Calculated properties

Zn incorporated on the Au sublattice (ZnAu) in AuLiP<sub>2</sub> (space group Cc, monoclinic) (sublattice concentration 1/10) was studied in GGA-PBEsol, where its energy of substitution equals 0.66 eV.

Ag incorporated on the Ge sublattice (AgGe) (site 2 of 2) in HfGe<sub>3</sub>O<sub>8</sub> (space group P2/m, monoclinic) (sublattice concentration 1/12) was studied in r²SCAN+D3(BJ), where its total spin moment per cell equals 1 μB and its highest spin magnetic moment among all atomic sites equals 0.360 μB.

Fe9Ge (space group C2/m) was studied in HSE, where its calculated VBM–CBM gap equals 0.00 eV.

Lu incorporated on the Ca sublattice (LuCa) in Bi<sub>2</sub>Ca<sub>2</sub>Se<sub>5</sub> (space group P-3m1, trigonal) (sublattice concentration 1/8) was studied in r²SCAN+D3(BJ), where its energy of substitution equals 0.79 eV.